formula; case; functional; remark; integrated IR absorption intensity per cell, polarised along the surface normal [km/mol]
(101) surface of α-cristobalite SiO2 with 4.9 Q³ silanols/nm²; "band of the Al-O stretch of O bonded to two Al and C (mixed with the rock of CH3 bonded to C; skeletal bend at Al bonded to C and three O; one mode per cell) at the reacting site after the step O-SiMe3* + [AlMe2(OiPr)]2 → O-Al2Me3(OiPr)2* + SiMe4 (earlier: SiMe3(NMe2) binds at O-H and loses NMe2 as HNMe2), 1.6 nm² cell"; r2SCAN+rVV10; "not checked against measurements; the product may have lower forms"; 0.1